revTPSS gives W3Mo (space group Cmmm) a near-Fermi-level density of states (DOS, window half-width ≈ 0.4 eV) of 0.508 states/eV per atom.

DFT-r2SCAN predicts that a Ni atom occupying a Co lattice site (Ni_Co) (site 3 of 4) in Co9NbTi2 (space group Cmmm) (x_Ni = 5.56%) has a near-Fermi-level density of states (DOS, window half-width ≈ 0.4 eV) of 1.034 states/eV per atom.

DFT (LDA) predicts that a Ru atom occupying a Nb lattice site (Ru_Nb) in NbS4V (space group P-6m2) (substitution level 1/4) has a near-Fermi-level density of states (DOS, window half-width ≈ 0.4 eV) of 0.447 states/eV per atom, a DOS spin polarization near E_F of -12.28 %, a net μ_spin per cell of 2.779 μB and a maximum spin magnetic moment on a single atom of 0.602 μB.

DFT-PBE gives Hg substituting for Ga in zinc-blende GaBi (space group F-43m) (1 in 16) a near-Fermi-level density of states (DOS, window half-width ≈ 0.4 eV) of 0.181 states/eV per atom.

DFT-r2SCAN gives La (lanthanum metal) (space group I4/mmm) a near-Fermi-level density of states (DOS, window half-width ≈ 0.4 eV) of 1.610 states/eV per atom.

DFT-PBE gives an O atom occupying a N lattice site (O_N) (next to 1 Hf and 5 Zr) in C2Hf3N5Zr4 (space group I4mm) (x_O = 20%) a near-Fermi-level density of states (DOS, window half-width ≈ 0.4 eV) of 0.292 states/eV per atom.

DFT-PBE gives C3GeSi3Sn (space group P3m1) a near-Fermi-level density of states (DOS, window half-width ≈ 0.4 eV) of 0.119 states/eV per atom.

DFT-r2SCAN predicts that the neutral Se self-interstitial (Se_i) in PdSe2 (palladium diselenide) (space group Pbca) (supercell size: 24 atoms) has a near-Fermi-level density of states (DOS, window half-width ≈ 0.4 eV) of 0.501 states/eV per atom.

DFT-r2SCAN gives CoNi2S4 (space group I41/amd) a near-Fermi-level density of states (DOS, window half-width ≈ 0.4 eV) of 0.451 states/eV per atom.

rVV10 predicts that a neutral Te vacancy in vulcanite CuTe (space group Pmmn) (32-atom cell) has a near-Fermi-level density of states (DOS, window half-width ≈ 0.4 eV) of 0.477 states/eV per atom.

optB88-vdW predicts that MoS4Ta (space group P-6m2) has a near-Fermi-level density of states (DOS, window half-width ≈ 0.4 eV) of 0.335 states/eV per atom.

optB88-vdW predicts that I substituting for S in Janus PtSSe (space group P3m1) (1 in 9) has a near-Fermi-level density of states (DOS, window half-width ≈ 0.4 eV) of 0.236 states/eV per atom.

DFT-PBEsol predicts that a Nb atom occupying a Hf lattice site (Nb_Hf) (site 1 of 4) in Hf4N6TiZr (space group Cm) (x_Nb = 12.5%) has a near-Fermi-level density of states (DOS, window half-width ≈ 0.4 eV) of 0.329 states/eV per atom.

DFT-PBE predicts that Zr2HO3 (space group Pn-3m) (remark: doubtful) has a near-Fermi-level density of states (DOS, window half-width ≈ 0.4 eV) of 0.542 states/eV per atom.

revPBE gives the neutral O interstitial (O_i) in CSi11 (space group Cm) (supercell size: 36 atoms) a near-Fermi-level density of states (DOS, window half-width ≈ 0.4 eV) of 0.074 states/eV per atom.

DFT-PBEsol gives a 2D form of TaSe2 (tantalum(IV) selenide) a near-Fermi-level density of states (DOS, window half-width ≈ 0.4 eV) of 0.498 states/eV per atom.

DFT-PBEsol predicts that an As atom occupying a Si lattice site (As_Si) (site 1 of 4) in MoSi8W3 (space group P2/m) (x_As = 6.25%) has a near-Fermi-level density of states (DOS, window half-width ≈ 0.4 eV) of 0.180 states/eV per atom.

DFT-PBEsol predicts that MnZn (space group Pm-3m) has a near-Fermi-level density of states (DOS, window half-width ≈ 0.4 eV) of 0.612 states/eV per atom, a DOS spin polarization near E_F of -40.65 % and a maximum spin magnetic moment on a single atom of 2.765 μB. Experiment gives Mn0.50Zn0.50 (alloy, β1, CsCl type, Pm-3m) an ordered moment of 3.4 μB (for Mn, canted, total Mn moment, neutron diffraction).

PBE+D3(BJ) gives the neutral Cl self-interstitial (Cl_i) in β-titanous chloride (supercell size: 24 atoms) (remark: doubtful) a near-Fermi-level density of states (DOS, window half-width ≈ 0.4 eV) of 0.342 states/eV per atom and a net μ_spin per cell of 0.000 μB.

DFT (LDA) gives a Li atom occupying a Pt lattice site (Li_Pt) in L12 Pt3Sc (x_Li = 16.7%) (remark: doubtful) a near-Fermi-level density of states (DOS, window half-width ≈ 0.4 eV) of 0.319 states/eV per atom.

GFN1-xTB (tight binding) gives a neutral Pt-on-Ti antisite defect (Pt_Ti) in Pt3Se10Ti2 (space group P-3m1) (supercell size: 45 atoms) a near-Fermi-level density of states (DOS, window half-width ≈ 0.4 eV) of 0.595 states/eV per atom.

DFT (LDA) gives N6Nb2TaV3 (space group P31m) a near-Fermi-level density of states (DOS, window half-width ≈ 0.4 eV) of 0.548 states/eV per atom and an energy relative to the composition-weighted average of NbVN2 and TaVN2 in their P3m1 forms of -0.771 meV per atom.

rVV10 gives W substituting for Mo in MoNbTe4 (space group P-6m2) (1 in 4) a near-Fermi-level density of states (DOS, window half-width ≈ 0.4 eV) of 0.456 states/eV per atom.

DFT-PBE predicts that Mg at a substitutional site (Mg_Ti) in α-titanium (x_Mg = 6.25%) has a near-Fermi-level density of states (DOS, window half-width ≈ 0.4 eV) of 1.276 states/eV per atom.